Calculated properties

CsNaTe (space group P4/nmm) by HSE06 hybrid DFT => calculated energy band gap 2.90 eV
SrSn (space group Cmcm) by r2SCAN meta-GGA => magnetic moment per atom 0.00 Bohr magnetons per atom